With PBE, we obtain for MgV2O6 (C2/m) (at 2.5 GPa) a softest optical mode frequency at q = 0 (negative if unstable) of 107.7 1/cm, an average high-frequency dielectric constant of 4.196 and a long-wavelength refractive index n$_∞$ averaged over polarisation directions of 2.049.

With PBE, we obtain for Al$_2$AsSb (P3m1, #156) (+2% [0001] uniaxial strain) an average volume per atom of 27.1 Å³ per atom.

Calculations on ScGa2N3 (P3m1) with LDA yield an average volume per atom of 12.1 Å³ per atom.

With SevenNet-0 (machine-learned potential), we obtain for Sn$_3$SiO$_8$ (R$\bar{3}$, #148) (remark: without LO-TO splitting) a highest-frequency Γ mode without LO–TO splitting of 700 1/cm.